DFT results

Task: estimate the DFT-HSE06 result for KScTl2I6 (R3, rhombohedral).
Answer: calculated width of the largest electronic gap close to E_F 3.383 eV and calculated energy gap between occupied and unoccupied states 3.383 eV

Task: estimate the sX-LDA result for a Sb_P center (site 8 of 8) in InGa7P8 (R3m, rhombohedral) (1 in 24).
Answer: calculated width of the largest electronic gap close to E_F 1.505 eV and calculated energy gap between occupied and unoccupied states 1.505 eV